Computed values

Within PBEsol ΔSCF on r2SCAN+rVV10 geometries, a surface O atom (bonded to H and Si, and to Al of the adsorbate; donating an H bond to O; level with the adsorbate-free surface's top heavy atom) beside intact adsorbed Al2Cl6 on α-cristobalite SiO2(101) with 4.9 single silanols per nm² (coverage 0.61 per nm²) (remark: its lab check passed, but had no case like this; partly dissociated, with a bond stretched by over 18%; at best metastable, as a reacted form is lower) is found to have an O 1s core ionization energy (relative to the vacuum level of the surface with no adsorbate, calibrated using one experimental peak) of 540.25 eV and a ΔBE(O 1s) vs. the substrate peak of 2.31 eV.
Within binary-encounter-Bethe (BEB) theory on Hartree-Fock orbitals with an ωB97M-V threshold, gaseous SnMe3(CF3) (name: trimethyl(trifluoromethyl)tin) (remark: not checked against measurements) is found to have a total electron-impact ionization cross section at 100 eV of 16.0 Å², a total electron-impact ionization cross section at 200 eV of 13.2 Å², a total electron-impact ionization cross section at 500 eV of 8.06 Å² and a total electron-impact ionization cross section at 1000 eV of 4.96 Å².
Within HISS, a-In-Zn-O (In:Zn = 2:1) containing an H_i defect (mean over sites) (remark: a learned potential made the glass; not checked against measurements; some of its traps are shallow in r2SCAN, and may ionise in a larger cell) is found to have an Ec − ε(1+/1-) of -0.75 eV, an Ec − E(+1/-1), both charge states taken after any downhill hop of -0.76 eV and a (+1/-1) transition level below the conduction band minimum (only hydride configurations counted for charge -1) of -1.01 eV.
An In atom (neighbours O at 2.10, 2.10, 2.15, 2.24, 2.25 and 2.32 Å; nearest metal Ga at 2.92 Å; 4.6 Å from the defect) at interstitial H (charge 0; as H on metal; nearest metals Ga at 2.2 Å, In at 2.8 Å, Ga at 2.8 Å, Ga at 3.0 Å and Ga at 3.1 Å) in amorphous In-Ga oxide (In:Ga = 1:5) was studied in HSE06 on r2SCAN geometries (remark: a learned potential made the glass; the structure isn't a minimum in HSE06; this form is never the stable one in HSE06), where its atomic s spin population ρs in the PAW sphere equals 0.001 electrons, its spin-up minus spin-down p occupancy of the atom's PAW sphere equals 0.001 electrons and its d-projected spin population within the atomic PAW sphere equals 0.001 electrons.
A C atom (bonded to 3 H and C; one of 6 alike) of intact adsorbed SiH2(NHtBu)2 on surface-hydroxylated m-HfO2(-111) (2.3 OH_t and 2.3 OH_br per nm²) (coverage 0.76 per nm²) was studied in HSE06 ΔSCF on r2SCAN+rVV10 geometries (remark: its lab check passed, but had no case like this), where its C 1s core ionization energy (relative to the vacuum level of the surface with no adsorbate, calibrated using one experimental peak) equals 289.42 eV.
The P_B defect in c-BN (charge +2, no free-carrier scattering) was studied in PBEsol (partly with r2SCAN force constants) + T-matrix and Boltzmann transport (remark: the same calculation in r2SCAN missed its lab check on dopants that give free carriers; the defect's scattering is probably a little low), where its lattice thermal conductivity at room temperature for a defect concentration of 1 × 10¹⁷ cm⁻³ equals 868 W/mK, its phonon thermal conductivity at room temperature and a defect density of 1 × 10¹⁸ cm⁻³ equals 858 W/mK, its kL (300 K, defect conc. 1e19 cm⁻³) equals 784 W/mK, its lattice contribution to the thermal conductivity at room temperature with 1 × 10²⁰ defects per cm³ equals 518 W/mK and its lattice part of the thermal conductivity at room temperature with 1 × 10²¹ defects per cm³ equals 230 W/mK.
An O atom (neighbours Zn at 1.86 Å (which has 4 O), Zn at 1.90 Å (4 O), In at 2.07 Å (5 O); 3.94 Å from the defect) at an O vacancy holding two H (charge 0; as two H on metals; the missing O was bonded to 1 In, 1 Ga and 2 Zn; nearest metals Zn at 1.9 Å, Ga at 1.9 Å, Zn at 2.2 Å, In at 2.8 Å and Ga at 3.4 Å) in amorphous In-Ga-Zn oxide (In:Ga:Zn = 3:1:2) was studied in r2SCAN ΔSCF (remark: not checked against measurements; a learned potential made the glass), where its core-electron binding energy shift ΔCEBE of O 1s from the O mean in the defect-free film equals -0.54 eV.
An O atom (bonded to 1 In and 2 Ga; 3.42 Å from the defect) at an O vacancy (charge 0; the missing O was bonded to 4 In; nearest metals In at 1.7 Å, In at 2.1 Å, In at 2.5 Å, In at 2.6 Å and Ga at 3.8 Å) in amorphous oxide of In and Ga in the atomic ratio 1:1 was studied in LAK on r2SCAN geometries (remark: such values missed their lab check; a learned potential made the glass; includes a lasting rearrangement of the glass), where its ¹⁷O NMR quadrupolar coupling parameter C_Q equals 4.51 MHz.
Within r2SCAN+rVV10, polar orthorhombic (Pca21) Hf0.5Zr0.5O2 with Sc on 6.25% of the cation sites and compensating vacancies on 1.56% of the O sites ((111) film at +1% biaxial strain, one quasi-random Hf15Zr15Sc2O63 cell, uniform polarization reversal with oxygen crossing the cation planes, through Pbcm) (remark: this method missed its lab check; real films switch at far lower fields) is found to have an intrinsic switching field from the maximum slope of the energy path, forward of 17.3 MV/cm and an intrinsic coercive field for backward switching, from the steepest slope of the energy path of 17.1 MV/cm.
Within LAK on r2SCAN geometries, an O atom (bonded to 2 In and 2 Zn; 2.98 Å from the defect) at interstitial H (charge +1; as a hydroxyl; nearest metals Zn at 2.4 Å, Zn at 2.6 Å, Zn at 2.6 Å, In at 2.7 Å and In at 2.8 Å) in amorphous oxide of In and Zn in the atomic ratio 1:2 (remark: such values missed their lab check; a learned potential made the glass) is found to have a ¹⁷O NMR quadrupolar coupling parameter C_Q of 3.25 MHz.
the second intermediate in the aqueous cleavage of the Si-N bond of SiF3-NHSiH3 (a cluster model of silicon nitride) by NH2O⁻ (3 further explicit waters, etchant at 1 mol/L, associative path; at this point: adduct) was studied in B3LYP-D4/C-PCM, where its Si–N distance to the leaving group equals 1.735 Å, its Si-O bond length (entering group) equals 1.700 Å and its ∠(new bond, bond to LG) equals 125 °.
Within r2SCAN+rVV10, the reaction [S]* + Hf(OtBu)4 → OtBu* + [S]Hf(OtBu)3* (Hf(OtBu)4 = tetrakis(tert-butoxo)hafnium) at a full inhibitor layer of butanethiol (bound by BuSH → C4H9* + S* + ½ H2; 2.7 per nm²) on bare W(110) surface (1.48 nm² cell) is found to have a transition-state Bader charge of the reacting W atom of 0.42 e, a transition-state Bader charge of the reacting S atom of -1.04 e, a transition-state Bader charge of the reacting Hf atom of 2.58 e and a transition-state Bader charge of the reacting O atom of -1.18 e.
Within ωB97M-V//ωB97X-D3(BJ), the gas-phase dissociative electron attachment e⁻ + Ni(allyl)2 → Ni(allyl) + allyl⁻ (remark: not checked against measurements) is found to have a 0 K thermochemical threshold energy of 2.77 eV.
Within PBEsol on rescaled r2SCAN geometries, a free-standing 0.37 nm thick (101) film of CuAl2 [I4/mcm] (6 atomic layers, both faces Al-terminated and cut 0.34 Å above the next Cu layer, 300 K, current along [1-1-1]) (remark: not checked against measurements) is found to have a ballistic conductance per unit width at E − EF = -0.2 eV of 5.21 G₀/nm, a ballistic conductance per unit width at E − EF = -0.1 eV of 4.59 G₀/nm, a ballistic conductance per unit width at E − EF = +0.1 eV of 4.28 G₀/nm and a ballistic conductance per unit width at E − EF = +0.2 eV of 3.80 G₀/nm.
Cu on Zn's site next to N on O's site in wurtzite ZnO [P63mc] (charge +2, spin 1, about Cs symmetry, nucleus: Zn with 3 O at 1.95 Å and 1 N at 2.13 Å, 2.13 Å from the atom with the most spin) was studied in r2SCAN on HSE06 geometries, where its ⁶⁷Zn quadrupolar coupling constant CQ equals 32.5 MHz and its N↑ − N↓ in the atom's Voronoi cell equals 0.030 electrons.
The reaction RuCp2 → C10H9Ru* + H* (by C-H scission; RuCp2 = bis(cyclopentadienyl)ruthenium) on bare Mo(110) surface (1.12 nm² cell) was studied in RPBE//r2SCAN+rVV10 (remark: r2SCAN+rVV10 missed its lab check on barriers; crowded by its periodic images), where its ETS relative to the separated reactants equals -0.50 eV.
the gas-phase reaction InCl2(O2CH) → InCl2 + O2CH was studied in ωB97M(2)//PBE0-D3(BJ) (remark: not checked against measurements), where its enthalpy of bond dissociation at 298 K equals 404.5 kJ mol⁻¹.
An In atom (bonded to 5 O and 1 H; to 6 O without the defect; 1.95 Å from the defect) at an O vacancy holding two H (charge 0; as two H on metals; the missing O was bonded to 2 In and 2 Ga; nearest metals Ga at 2.1 Å, In at 2.1 Å, Ga at 2.2 Å, In at 2.5 Å and Ga at 3.3 Å) in amorphous oxide of In and Ga in the atomic ratio 3:1 was studied in LAK on r2SCAN geometries (remark: such values missed their lab check, which had only other elements; a learned potential made the glass), where its ¹¹⁵In quadrupole coupling C_Q (eQV_zz/h) equals -204 MHz.
Within r2SCAN on r2SCAN+rVV10 geometries, one N2 molecule in non-crystalline silicon oxycarbide containing 9 atom % C but no H (simulation cell Si42C10O64) (at one cell's bottleneck, in a ring of 6 Si, 1 C and 5 O atoms, centred 1.73 Å from the nearest atom of the undisturbed glass, closest contact N to O 2.29 Å) (remark: not checked against measurements; the glass is a bond-switching model; for the intact gas, which may also react with the glass) is found to have a permeation energy barrier ΔE_perm (top of the easiest pathway through the glass, with the free gas as zero) of 3.12 eV and a diffusion energy barrier ΔE_diff (top of the easiest pathway through the glass, with the lowest-energy site as zero) of 3.21 eV.
A freestanding (110) thin film (t = 1.21 nm) of Rh [Fm-3m, No. 225] (9 atomic layers) was studied in PBEsol on rescaled r2SCAN geometries (remark: not checked against measurements), where its E − E_bulk per atom at 0 K equals 0.400 eV/atom and its excess energy normalized by the nominal surface area at 0 K equals 2.86 J/m2.
H interstitial in amorphous InGaZnO4 (cooling rate 270 K/ps) (charge +1, as a hydroxyl whose O is bonded to Zn at 1.98 Å, Zn at 1.99 Å, In at 2.13 Å, with the next O 1.47 Å from H) was studied in DFT (r2SCAN) (remark: a learned potential made the glass; this method's wavenumbers just missed their lab check), where its harmonic wavenumber of the O–H stretching mode equals 2449 cm⁻¹, its O–H bond distance equals 1.030 Å and its net atomic charge of H from Bader analysis equals 0.63 e.
Within r2SCAN-D4/SMD//B3LYP-D4, the breaking of the Ge-Si bond in a cluster model of SiGe, GeH(OH)2-SiH3, on reaction with F⁻ in the aqueous phase (3 further explicit waters, etchant at 1 mol/L, associative path) (remark: this method missed its lab check) is found to have a ΔGPC relative to isolated reactants (T = 25 °C) of -2.5 kJ mol⁻¹.
Within rev-vdW-DF2, the reaction Ru(dmbd)(CO)3* + O* → Ru(CH3C(CH)C(CH2)CH3)(CO)3* + OH* on Ru(0001) precovered with 7.5 O per nm² (1.59 nm² cell, dmbd: 2,3-dimethylbutadiene) (remark: this method missed its lab check on clean surfaces' barriers; an adsorbed state may be short-lived) is found to have an activation barrier from reactants adsorbed at infinite separation of 1.39 eV.
the elementary step CHOH* + * → CH* + OH* on Al-terminated Al3Ti(110) was studied in rev-vdW-DF2 (remark: this method missed its lab check), where its activation energy from the adsorbed reactant equals 0.01 eV.
Within PBEsol ΔSCF on r2SCAN+rVV10 geometries, a surface O atom (bonded to Ir, and to C and Al of the adsorbate; 0.9 Å above the adsorbate-free surface's top heavy atom) beside reacted AlMe2Cl (split into CH3AlCl (on Ir and O) and CH3 (on O)) on p(2×2)-O/Ir(111) (0.25 ML, fcc hollow) (coverage 0.98 per nm²) (remark: its lab check passed, but had no case like this; other products may be lower) is found to have an O 1s core-level binding energy relative to EF (calibrated against one experimental peak) of 531.35 eV.
Within optB88-vdW//rev-vdW-DF2, SiH3N(CH3)2(a) → SiH2N(CH3)2(a) + H(a) on CoSi(100)-Co/Si (remark: the same calculation in rev-vdW-DF2 missed its lab check; it probably has a faster way to split) is found to have an activation energy from the adsorbed reactant of 0.09 eV and an energy of the activated complex relative to the reactant in the gas phase of -1.88 eV.
gaseous GaO(OH) (name: hydroxooxogallium) was studied in ωB97X-D3(BJ), where its Hirshfeld charge of the gallium atom equals 0.69 e, its Hirshfeld charge q of the O atom bonded only to the central Ga equals -0.51 e and its Hirshfeld charge on the OH ligand equals -0.18 e.
Within rev-vdW-DF2 on r2SCAN+rVV10 geometries, one HF molecule in hydrogenated amorphous SiC with 42 atomic percent hydrogen (simulated as Si40C44H60) (remark: not checked against measurements; the glass is a bond-switching model) is found to have an E(host + gas) − E(host) − E(free gas) at the most stable site (median of 5 cells) of -0.40 eV.
the F interstitial at the coincidence-lattice interface between Si-terminated CoSi2(111) and Ti(0001) (one solute atom per 0.86 nm², matched at 7:12 surface cells, rotated by 10.9°, Ti strained by -2.2% and -2.2%) was studied in DFT (r2SCAN) (remark: not checked against measurements; an idealized interface, with no sites tried inside the Ti; the partner has distorted; the host has moments that may be an artifact; the interface was relaxed in a higher electronic state), where its ground-state-site segregation energy from an interstitial site in bulk CoSi2 (negative if energetically favourable) equals -4.56 eV.
Within r2SCAN+rVV10, a gain peak (mostly the symmetric N-H stretch of hydrogen-bonded NH2 bonded to two Si) in the infrared difference spectrum (after less before, reacting groups only, field normal to the surface, 20 cm-1 line width) of the step N-MoCl4* + NH3 → N-MoCl3(NH2)* + HCl (earlier: MoCl5 binds at N-H and loses Cl as HCl; one surface proton had also moved) on (0001)-oriented β-Si3N4 with 6.0 NH2 and 6.0 NH surface species per nm² (1.5 nm² cell) (remark: such values missed their lab check in r2SCAN+rVV10; the product may have lower forms) is found to have an ω_harm of 2971 cm⁻¹.
An In atom (neighbours O at 2.08, 2.09, 2.23, 2.28, 2.30 and 2.38 Å; nearest metal In at 3.03 Å; 4.56 Å from the defect) at an O vacancy (charge +1; the missing O was bonded to 2 In and 1 Ga; nearest metals Ga at 1.9 Å, In at 2.7 Å, Ga at 3.0 Å, Ga at 3.2 Å and In at 3.2 Å) in amorphous In-Ga oxide (In:Ga = 1:2) was studied in DFT (r2SCAN) (remark: a learned potential made the glass; it may ionize in a larger cell; this form is never the stable one in HSE06), where its atomic s spin population ρs in the PAW sphere equals 0.003 electrons, its spin-up minus spin-down p occupancy of the atom's PAW sphere equals 0.000 electrons and its d-projected spin population within the atomic PAW sphere equals 0.000 electrons.
Within a collision-limit estimate on ωB97M(2)//PBE0-D3(BJ), the gas-phase reaction ZrBr(NMe2)3 → ZrBr(NMe2)2 + NMe2 (remark: not checked against measurements) is found to have an upper limit of log10 k∞ (k∞ in s⁻¹) at 200 °C of -22.2, an upper limit of log10 k∞ (k∞ in s⁻¹) at 300 °C of -14.8 and an upper limit of log10 k∞ (k∞ in s⁻¹) at 400 °C of -9.6.